Computed values

Compound; Case; Theory; Remark; Result
B4C(010)/YNiSb(110) interface; -; r²SCAN+rVV10; -; "work of separation 2.97 J/m²; shortest distance across 2.03 Å; interface dipole 0.93 eV"
YCu5/GaN(10-10) metal-semiconductor junction; -; DFT (r2SCAN); -; interface energy 0.52 J/m²
GaSb(110)/Mg2NF(001) interface; -; r²SCAN+rVV10; -; "work of separation 0.55 J/m²; shortest distance across 2.03 Å; interface dipole 1.04 eV"
PtSb/AlN(000-1) metal-semiconductor junction; -; r²SCAN with HSE06 band edges; this method failed its lab check; "electron barrier 3.69 eV; hole barrier 1.92 eV"
amorphous Al0.6Y0.4O1.29N0.14/GaN; -; DFT (r2SCAN); a learned potential made the glass; "insulator density 3.840 g/cm³; insulator's optical permittivity 3.272"
crystalline Nb3Pt on amorphous HfSiO4 with 4.5 O/nm² between them; -; DFT (r2SCAN); a learned potential made the glass; "work function of the parted electrode 4.792 eV; unrelaxed work of separation 2.508 J/m²"
interface between Ni3Ir and amorphous HfO2; -; DFT (r2SCAN); "a learned potential made the glass; this method failed a lab check: effective work function on HfO₂"; effective work function 4.410 eV
LuB2/4H-SiC(0001) metal-semiconductor junction; -; r²SCAN with HSE06 band edges; this method failed its lab check; "electron barrier 1.28 eV; hole barrier 1.86 eV"
HfSiO4(101)/IrO2(100) interface; -; r²SCAN+rVV10; this method missed its lab check; static permittivity of the film along the normal 11.6
CaAl2 on AlN(0001); -; DFT (r2SCAN); -; interface energy 1.71 J/m²
Li/α-Ga2O3(0001) metal-semiconductor junction; -; DFT (r2SCAN); -; interface energy -6.93 J/m²
Ti5Si3(0001)/Th3N4(0001) interface; -; r²SCAN+rVV10; -; "shortest distance across 1.89 Å; interface dipole -0.07 eV"
WSi2(101)/Y2GeO5(20-1); -; r²SCAN+rVV10 with HSE06 band edges; this method failed a lab check: a barrier's change between two metals on one substrate; "electron barrier 1.46 eV; hole barrier 4.40 eV"
Fm-3m ZrO2(111) on monolayer WS2; -; r²SCAN+rVV10; "an idealized interface; this method failed its lab check"; "inverse interface capacitance with frozen ions 10.3 m²/F; added equivalent oxide thickness with frozen ions 3.6 Å"
ZnCdS (Zn content 31.25%)/Ge heterostructure on a (110) Ge substrate; -; HSE06 + SOC; -; "hole barrier from the first layer into the second -1.965 eV; computed first layer's gap 2.363 eV; computed second layer's gap 0.716 eV"
TmIn3(111)/ZrSe2(0001); -; r²SCAN+rVV10 with HSE06 band edges; "this method failed a lab check: a barrier's change between two metals on one substrate; 4f levels left out"; "electron barrier 0.17 eV; hole barrier 0.68 eV"
amorphous Si0.7Al0.3O0.74N0.74 on SiGe3; -; DFT (r2SCAN); "a learned potential made the glass; this method failed its lab check"; "insulator density 2.606 g/cm³; insulator's optical permittivity 2.988"
Mo2C/AlGaN2(000-1) metal-semiconductor junction; -; r²SCAN with HSE06 band edges; this method failed its lab check; "electron barrier 2.15 eV; hole barrier 2.03 eV"
4H SiC(11-20)/rhombohedral Ga2O3(01-12) interface; -; r²SCAN+rVV10 with HSE06 band edges; -; "valence offset (film less substrate) 2.43 eV; conduction offset (film less substrate) 0.94 eV"
Tl(10-10)/monolayer GaSe contact; -; r²SCAN+rVV10; -; "unrelaxed work of separation 0.320 J/m²; spacing 3.114 Å; work function of the contact 3.667 eV; change of vacuum level on adding the sheet 0.193 eV"
C54-TiSi2(010)/Si(001) interface with interstitial F; 0.67 × 10¹⁴ atoms per square centimeter; DFT (r2SCAN); "another sort of site lies lower; the contact is strongly strained; an idealized interface; this method failed its lab check"; "segregation energy (from the interior of Si) -1.55 eV; segregation energy (from the interior of C54-TiSi2) -2.11 eV"
TiSb2(112)/GeSe(100); -; r²SCAN+rVV10 with HSE06 band edges; this method failed a lab check: a barrier's change between two metals on one substrate; "electron barrier 0.45 eV; hole barrier 0.88 eV"
interface between crystalline W3Mo and amorphous HfO2, with 2 interfacial O atoms per nm²; -; DFT (r2SCAN); a learned potential made the glass; "work function of the parted electrode 5.074 eV; unrelaxed work of separation 2.981 J/m²"
interface between MoSi2(110) and Si(111); -; hybrid DFT (HSE06); "an idealized interface; the same calculation in r2SCAN failed its lab check"; "electron barrier 0.44 eV; hole barrier 0.71 eV"